Task: estimate the r²SCAN result for a H interstitial neighboring the Cd vacancy (H_i–V_Cd) in zinc-blende cadmium telluride (#216) (charge -1, C3v symmetry, local vibrational mode: the 2nd highest of 2, a bend or wag of H across its bond to Te, 2-fold degenerate).
Answer: isotope shift of the harmonic wavenumber (D in place of the defect's H) -107.7 cm-1 and harmonic H/D wavenumber ratio (D in place of the defect's H) 1.397

Q: What does B3LYP-D4/C-PCM give for TS2 of aqueous Si-N scission by HF2⁻ (silicon nitride modeled as the cluster Si(NH2)2(OH)-NHSiH3) (no further explicit waters, etchant at 1 mol/L, associative path; at this point: H transfer)?
A: The Si-N distance (bond to the leaving group) is 1.774 Å and the magnitude of the imaginary frequency is 498 cm-1.

Q: What does r²SCAN with half a core hole give for an O atom (neighbours Ga at 1.84 Å (which has 4 O), In at 2.09 Å (5 O), Ga at 2.19 Å (5 O)) in amorphous In-Ga mixed oxide with a molar In-to-Ga ratio of 1:1 (undefected host, quenched structure no. 8, broadening width 1 eV, energies corrected to reproduce the experimental peak in ZnO) (remark: such values missed their lab check; a learned potential made the glass)?
A: The onset of the O K-edge absorption (where the cross-section reaches 0.25 Mb) is 531.35 eV, the centroid of the O K-edge absorption (over 528 to 548 eV) is 538.88 eV, the peak energy of the O K-edge absorption (1st of 4 peaks) is 533.9 eV, the peak energy of the O K-edge absorption (2nd of 4 peaks) is 537.8 eV, the peak energy of the O K-edge absorption (3rd of 4 peaks) is 540.5 eV and the peak energy of the O K-edge absorption (4th of 4 peaks) is 546.5 eV.

Task: estimate the PBEsol ΔSCF on r²SCAN+rVV10 geometries result for an N atom (in C8H24N4Ta; bonded to 2 C and Ta; one of 2 alike) of reacted Ta(NMe2)5 (split into C8H24N4Ta (on Al and N) and C2H6N (on Al)) on clean AlN(10-10) slab (surface concentration Γ = 0.59 nm⁻²) (remark: its lab check passed, but had no case like this; other products may be lower).
Answer: core-level N 1s binding energy (from the vacuum level of the adsorbate-free surface, calibrated to one measured line) 404.52 eV and core-level N 1s binding-energy shift (relative to the substrate's own line) 3.17 eV

Task: estimate the HSE06 on r²SCAN geometries result for an O atom (bonded to 4 Zn; 2.77 Å from the defect) at interstitial H (charge -1; as H on metal; nearest metals Zn at 1.6 Å, Zn at 1.7 Å, Zn at 2.4 Å, Zn at 2.5 Å and In at 3.1 Å) in amorphous In-Zn mixed oxide with a molar In-to-Zn ratio of 1:5 (remark: such values missed their lab check; a learned potential made the glass; usually not the lowest form at this charge).
Answer: quadrupole coupling C_Q of ¹⁷O 2.61 MHz

Q: What does LAK on r²SCAN geometries give for an In atom (bonded to 5 O and 1 H; to 6 O without the defect; 1.87 Å from the defect) at interstitial H (charge -1; as H on metal; nearest metals Zn at 1.8 Å, In at 1.9 Å, Ga at 2.9 Å, Zn at 2.9 Å and In at 3.1 Å) in amorphous indium gallium zinc oxide with an atomic ratio of In:Ga:Zn = 1:4:1 (remark: such values missed their lab check, which had only other elements; a learned potential made the glass; usually not the lowest form at this charge)?
A: The quadrupole coupling C_Q of ¹¹⁵In is -204 MHz.

Task: estimate the HSE result for an O vacancy with added N near the interface of amorphous Hf0.5Zr0.5O2 on amorphous SiO2 (1.2 Å into the amorphous Hf0.5Zr0.5O2 from interface 1) (remark: one site in one model).
Answer: net spin moment (charge state 0) 1 μB, length of the N atom's shortest bond, to Hf (charge state 0) 2.140 Å, intrinsic atomic orbital (IAO) charge of the N atom (charge state 0) -0.69 e and largest Hirshfeld spin of one atom, on N (charge state 0) 0.75 μB

Q: What does optB88-vdW//rev-vdW-DF2 give for the elementary step MoOF4* → MoOF3* + F* on Al-covered Mo(110) with 14.3 preadsorbed Al atoms per nm² (lateral cell area: 1.12 nm²) (remark: the same calculation in rev-vdW-DF2 missed its lab check on clean surfaces' barriers; an adsorbed state may be short-lived; it may split as it lands)?
A: The activation barrier from the adsorbed reactant is 0.29 eV.

Task: estimate the PBEsol on HSE06 geometries result for a Ti-on-Hf substitution neighboring a Sc-on-Hf substitution (TiHf–ScHf) in ordered Hf0.5Zr0.5O2 (#7) (polar orthorhombic phase, Hf and Zr in alternate (001) planes, charge 0, spin 1/2, about C1 symmetry, nucleus: Ti with 7 O at 1.86 to 2.34 Å, part of the defect, 2.16 Å from the atom with the most spin) (remark: not checked against measurements; a lower, rearranged state exists).
Answer: quadrupole coupling eQVzz/h of ⁴⁷Ti 32.2 MHz

Q: What does RPBE//rev-vdW-DF2 give for the reaction Ni(tmeda)Cl2* → Ni(CH3N(CH2)CH2CH2N(CH3)CH3)Cl2* + H* on Al-terminated NiAl(100) (tmeda: tetramethylethylenediamine) (remark: this method puts whole depositions too far uphill; may be bound too weakly, as this method favours another spin)?
A: The reaction energy (each species adsorbed separately) is -0.69 eV.

Q: What does rev-vdW-DF2 give for a bilayer of BiTeCl (Cl-Bi-Te from the bottom) on BiTeCl (Te-Bi-Cl from the bottom) sliding from AbC AcB to AbC BaC stacking (site order: bottom to top, uppercase = anion) (remark: not checked against measurements; sensitive to the choice of valence shells)?
A: The energy of a shear domain wall (Frenkel-Kontorova model) is 0.555 eV/nm, the energy of a tensile domain wall (Frenkel-Kontorova model) is 0.905 eV/nm and the width of a tensile domain wall (Frenkel-Kontorova model) is 4.28 nm.

Q: What does GGA-PBEsol give for the band of the rock of CH3 bonded to N (the 3rd highest in wavenumber of 3 such; one mode per cell) at the reacting site after the step SiMe3(NMe2) → SiMe3* + NMe2* on bare W(110) (1.1 nm² cell) (remark: not checked against measurements; the product may have lower forms)?
A: The infrared intensity (per cell, field normal to the surface) is 0.0 km/mol.

Q: What does r²SCAN+rVV10 give for the reaction Ge-O + HCl → Ge-Cl + H-O of one molecule with one Ge-O bond in amorphous GeO2 (at one 1.74 Å bond picked as typical, with the attacked Ge bonded to 4 O, and the leaving O to 2 Ge at an angle of 127° to the bond, with the molecule beside it, before it reacts) (remark: a learned potential made the glass)?
A: The distance from the attacked Ge to the leaving O is 1.74 Å, the distance from the attacked Ge to the molecule's Cl is 5.42 Å, the distance from the molecule's Cl to the transferred H is 1.29 Å and the distance from the leaving O to the transferred H is 4.29 Å.

Task: estimate the optB88-vdW on rev-vdW-DF2 geometries result for an ordered monolayer of the phosphonic acid C6H2F5O3P (R-PO(OH)2 → RPO3H* + ½ H2, R = pentafluorophenyl) on bare Ag(111) (3.97 molecules per nm², 2 per cell) (remark: not checked against measurements).
Answer: reaction energy per molecule (from the uncoated surface and the gas, negative if favourable) -1.84 eV

Q: What does r²SCAN give for the (11-20) facet of hexagonal tantalum nitride (#189) (ε-phase structure, 15.6 Å slab, relaxed in the 1×1 cell, cut between atomic planes 1.58 Å apart, with N outermost on one side and Ta on the other, on the side cut with N outermost, for the Ta atom 0.61 Å below the outermost atom) (remark: may depend on the slab's thickness; r2SCAN probably overstates the clean faces' magnetism; the clean faces are a reconstruction, which may need heat to form)?
A: The outward displacement from the bulk site is 0.02 Å, the lateral displacement from the bulk site is 1.45 Å, the Bader charge is 2.06 e and the shortest Ta-N distance is 2.171 Å.

Task: estimate the HSE06+D3(BJ)//r²SCAN+rVV10 result for a 2-atom Nb cluster on bare GaN(10-10) (lowest form found, unreacted with the surface) (remark: the same calculation in r2SCAN+rVV10 missed its lab check; the intact adatom is only metastable; rests on an intact structure that is metastable against reacting with the surface).
Answer: binding energy per atom against isolated adatoms (positive if bound) 0.09 eV and energy to detach one atom as an isolated adatom 0.18 eV

Q: What does DD-RSH-CAM give for a Cd-on-Sc substitution (CdSc) in monoclinic ordered Sc0.125Al0.875N (#8) (alloy with ordered site occupancies) (remark: this charge state isn't settled)?
A: The distance from the Cd atom to its nearest neighbour, N (charge +2) is 2.15 Å, the displacement of the Cd atom from the lattice site (charge +2) is 0.02 Å, the distance from the Cd atom to its nearest neighbour, N (charge +1) is 2.07 Å, the displacement of the Cd atom from the lattice site (charge +1) is 0.10 Å, the distance from the Cd atom to its nearest neighbour, N (charge 0) is 2.11 Å and the displacement of the Cd atom from the lattice site (charge 0) is 0.12 Å.

Task: estimate the PBE0-D3(BJ) on r²SCAN+rVV10 geometries result for one NH3 molecule in amorphous SiO_x network with stoichiometry x = 1.75 (represented by Si40O70) (lowest-energy interstitial site of one cell, centre 2.4 Å from the nearest pristine host atom, shortest contact with the host N···Si 2.04 Å) (remark: not checked against measurements; the glass is a bond-switching model).
Answer: solution energy (from the free gas, negative if bound) -0.69 eV

Q: What does HSE06 on r²SCAN geometries give for a Ga atom (neighbours O at 1.83, 1.85, 1.86 and 1.88 Å; nearest metal Zn at 3.01 Å; 6.36 Å from the defect) at an O vacancy holding one H (charge 0; as H on metal; the missing O was bonded to 2 Ga and 2 Zn; nearest metals Zn at 1.8 Å, Ga at 2.1 Å, Zn at 2.6 Å, Ga at 2.8 Å and Zn at 3.1 Å) in amorphous Ga-Zn mixed oxide with a molar Ga-to-Zn ratio of 1:1 (remark: a learned potential made the glass; it may ionize in a larger cell; this form is never the stable one in HSE06)?
A: The net s spin on the atom (in its PAW sphere) is 0.004 electrons, the net p spin on the atom (in its PAW sphere) is -0.001 electrons and the net d spin on the atom (in its PAW sphere) is 0.000 electrons.

Q: What does r²SCAN+rVV10 give for the reaction OMe* → O* + CH3* (ligand's decomposition on a metal; following MeOH → OMe* + H) on bare Co(0001) (0.84 nm² cell)?
A: The zero-point correction to the activation barrier is -0.12 eV and the zero-point correction to the reaction energy is -0.13 eV.

Q: What does G0W0@ωB97X-D3(BJ)//ωB97X-D3(BJ) give for gaseous Cu(OH)(iPr-amd) (name: (N,N'-diisopropylacetamidinato)(hydroxo)copper) (remark: not checked against measurements)?
A: The binding energy of occupied level 13 (counted from the highest, with levels of like energy grouped) is 11.9 eV, the binding energy of occupied level 14 (counted from the highest, with levels of like energy grouped) is 12.0 eV, the binding energy of occupied level 15 (counted from the highest, with levels of like energy grouped) is 12.2 eV, the binding energy of occupied level 16 (counted from the highest, with levels of like energy grouped) is 12.2 eV, the binding energy of occupied level 17 (counted from the highest, with levels of like energy grouped) is 12.3 eV and the binding energy of occupied level 18 (counted from the highest, with levels of like energy grouped) is 12.3 eV.

Q: What does ωB97X-D3(BJ) give for the product complex of the gas-phase ligand exchange Ta((CH3)3CN)(N(CH3)2)3 + SiH(CH3)3 → TaH((CH3)3CN)(N(CH3)2)2 + Si(CH3)3(N(CH3)2) (singlet state)?
A: The Ta-N distance (bond that the reaction breaks) is 2.38 Å, the Ta-N Mayer bond order (bond that the reaction breaks) is 0.31, the Si-H distance (bond that the reaction breaks) is 2.66 Å, the Si-H Mayer bond order (bond that the reaction breaks) is 0.05, the Ta-H distance (bond that the reaction forms) is 1.85 Å and the Ta-H Mayer bond order (bond that the reaction forms) is 0.92.

Task: estimate the r²SCAN+rVV10 result for a surface Zn atom (bonded to 3 O, and to O of the adsorbate; 1.3 Å below the adsorbate-free surface's top heavy atom) beside the adsorbed product of the step O-H* + Sn(OMe)4 → O-Sn(OMe)3* + MeOH on hydroxylated wurtzite ZnO(0001), with 5.6 bridging OH per nm² (coverage 0.92 per nm²) (remark: the slab has an unscreened polarization field; the product may have lower forms).
Answer: shortest bond length Zn-O 1.97 Å, longest bond length Zn-O 2.01 Å and bond length Zn-O (to the adsorbate) 2.01 Å

Task: estimate the DD-PBE0 on HSE06 geometries result for W on Hf's site in HfO2 (Pca21) (charge 0, spin 1, about C1 symmetry, nucleus: W with 7 O at 2.04 to 2.25 Å, part of the defect and with the most spin) (remark: transition-metal guests' couplings missed their lab check; much of the isotropic part may be the PAW potential's error; the PAW potential made test molecules' isotropic parts too large; the electron may be partly the host's own; the orbital term is left out, and may be large; the isotropic part lacks core polarization).
Answer: isotropic ¹⁸³W hyperfine coupling a -200 MHz

Task: estimate the LAK on r²SCAN geometries result for an O atom (neighbours Ga at 1.87 Å (which has 4 O), Ga at 1.90 Å (5 O), Ga at 1.92 Å (4 O); 2.57 Å from the defect) at interstitial H (charge -1; as H on metal; nearest metals Ga at 1.7 Å, Zn at 1.7 Å, Ga at 3.0 Å, Ga at 3.1 Å and Ga at 3.2 Å) in amorphous Ga-Zn oxide (Ga:Zn = 5:1) (remark: such values missed their lab check; a learned potential made the glass; usually not the lowest form at this charge; includes a lasting rearrangement of the glass).
Answer: quadrupole coupling C_Q of ¹⁷O 3.72 MHz and field-gradient asymmetry η 0.60

Q: What does harmonic transition-state theory on RPBE//rev-vdW-DF2 give for the reaction HfH(cyclo[CCHCHCHCH])Cp(NH)Cl* → HfH(cyclo[CCHCHCHCH])CpCl* + NH* on Hf/N-terminated HfN(100) (remark: the barrier may be too low, as DFT didn't follow the whole path)?
A: The log10 of the forward rate constant in s⁻¹ (200 °C) is -10.4, the log10 of the forward rate constant in s⁻¹ (300 °C) is -6.4, the log10 of the forward rate constant in s⁻¹ (400 °C) is -3.5 and the log10 of the backward rate constant in s⁻¹ (300 °C, per site at unit coverages) is 4.8.

Q: What does LDA on r²SCAN+rVV10 geometries give for a polar orthorhombic Hf0.5Zr0.5O2(111) thin film (space group Pca2_1) with iridium (111) top and bottom electrodes shorted together (6 cation planes thick, ordered alloy, fcc Ir strained to fit the film, abrupt single-domain model, polarization counted from cubic fluorite, with 1/2 O removed for each outermost cation at its top interface, polarized away from the top interface) (remark: not checked against measurements)?
A: The shift of the top interface's electron barrier from the stoichiometric interface's is -0.15 eV.

Q: What does harmonic transition-state theory on r²SCAN+rVV10//rev-vdW-DF2 give for the reaction Co(tmeda)Cl2* → Co(tmeda)Cl* + Cl* on Si-terminated CoSi2(111) precovered with 8.1 H per nm² (1.49 nm² cell, tmeda: tetramethylethylenediamine) (remark: the same calculation in rev-vdW-DF2 missed its lab check on clean surfaces' barriers; an adsorbed state may be short-lived; it may split as it lands; the layer has a lower arrangement that the search missed; the barrier may be far too high, as the path may not begin at the reactant's lowest pose; the barrier may be far too high, as the top wasn't joined to the reactant; no saddle, as the path falls straight to the products; may be too fast, as any rise to the separated fragments isn't counted)?
A: The log10 of the forward rate constant in s⁻¹ (200 °C) is 7.5, the log10 of the forward rate constant in s⁻¹ (300 °C) is 8.2 and the log10 of the forward rate constant in s⁻¹ (400 °C) is 8.7.

Task: estimate the HSE06 ΔSCF on r²SCAN+rVV10 geometries result for a C atom (in C2H6N; bonded to 3 H and N; C-N 1.43 Å) of the adsorbed product of the step Hf(NMe2)3* → Hf(NMe2)2* + NMe2* (earlier: Hf(NMe2)4 dissociates at its bond to NMe2) on bare monoclinic ZrO2(-111) (coverage 0.75 per nm²) (remark: not checked against measurements; the product may have lower forms).
Answer: core-level C 1s binding-energy shift (relative to C bonded to 3 H and N in gaseous Hf(NMe2)4, a mean over 8 such atoms) 0.20 eV

Task: estimate the HSE result for a P-on-Si substitution neighboring a B-on-C substitution (PSi–BC) in β-silicon carbide (3C polytype, charge +1, spin 1/2, about Cs symmetry, nucleus: Si with 3 C at 1.89 Å and 1 B at 1.95 Å, 1.95 Å from the atom with the most spin) (remark: probably depends on the cell's size).
Answer: net spin on the atom (in its Voronoi cell) 0.000 electrons, net s spin on the atom (in its PAW sphere) -0.002 electrons, net p spin on the atom (in its PAW sphere) -0.005 electrons and net d spin on the atom (in its PAW sphere) 0.006 electrons

Q: What does r²SCAN give for Li_i at the Ga core of the perfect 60° dislocation in cubic gallium arsenide (#216) (Burgers vector 1/2⟨110⟩, line along ⟨110⟩, glide plane (111), core structure: glide set, with a 5/7 ring and a single period, one defect per 16.0 Å of line) (remark: not checked against measurements; includes the potential of a charged line, which depends on the cell)?
A: The transition level above the bulk valence band (+1/-1, at the core) is 0.55 eV.

Task: estimate the r²SCAN+rVV10 on r²SCAN geometries result for the recoil ejection of O from the surface of α-quartz SiO2(10-10) with 7.6 vicinal silanols per nm² (O atom 1.12 Å below the topmost atom, with 2 O-Si bonds to the surface, recoil along the outward surface normal, 1.31 nm² cell, 0 K) (remark: not checked against measurements).
Answer: frozen-atom removal energy (to take neutral O far away with every atom frozen) 9.56 eV